Computed values

When Hg on the Al site (site 4 of 5) in In$_3$Al$_5$P$_8$ (#8) (substituted fraction x = 1/10) is calculated with PBE+D3(BJ) (remark: doubtful: it includes the strain energy of another functional's geometry), the substitutional energy is 2.30 eV.
When N substituting for O (site 6 of 6) in Pb3ZrTi2O9 (P4mm) (1 in 18) is calculated with DFT (r2SCAN), the substitutional energy is 5.17 eV.